- LiN3·H2O (#193): DFT-r2SCAN (remark: has imaginary modes) electronic permittivity 2.55, refractive index 1.60, birefringence 0.242, reflectance below the gap 0.053, electronic polarisability 5.42 Å³ per formula unit, highest polar longitudinal frequency 3575 cm-1
- SrBiCuSe3 (P21/m), holes: r2SCAN with spin–orbit coupling (remark: The undoped crystal's own electrons and holes change the coefficient by 10 μV/K or more up to 10¹⁸ per cm³ at 300 K, up to 10¹⁹ at 600 K and up to 10²⁰ at 900 K, and the second set's often at heavier doping and lower temperature too. Those values, of which some even have their sign reversed, hang on the gap, and on giving electrons and holes the same relaxation time. r2SCAN usually makes a gap too narrow. HSE06 gives these bands a gap of 0.93 eV) Seebeck coefficient at 600 K (doping 1e+18 per cm³) -124 μV/K, Seebeck coefficient at 600 K (doping 1e+19 per cm³) 118 μV/K, Seebeck coefficient at 600 K (doping 1e+20 per cm³) 256 μV/K, Seebeck coefficient at 600 K (doping 1e+21 per cm³) 47 μV/K